Computed values

Compound & Space group & Functional & Surface formation energy [J m-2] \\
\hline
(123)-oriented orthorhombic Mg$_{3}$Pd$_{2}$Ga$_{9}$ surface & Immm & r2SCAN+rVV10 & 1.00 \\